La3ScZn4 (space group No. 123), v_{Zn}^× center (5-fold site), 32-atom host supercell / DFT (PBEsol) / DOS within ~0.4 eV of EF: 0.964 states/eV per atom